First-principles data

| formula | symmetry | functional | total magnetic moment per atom [μB per atom] |
|---|---|---|---|
| LaCeAl2O6 | R32 | r2SCAN+U | 0.10 |
| zinc manganese chloride ZnMn₂Cl₆ | C2/c | r2SCAN+U+rVV10 | 0.00 |
| Mn6CoPt | P4/mmm | r2SCAN | 0.88 |
| FeCr2O8(NO2) | C2/m | r2SCAN+U+rVV10 | 0.00 |